When ScBr2Cl (C2/m) is calculated with rVV10, the hole mass (harmonic mean over directions) is 1.105 m_e, the shear modulus (Hill average) is 8.02 GPa, the Young's modulus (Hill average) is 20.60 GPa, the highest zone-centre vibration of the computed cell is 309.9 cm⁻¹ and the Poisson's ratio (Hill average) is 0.285.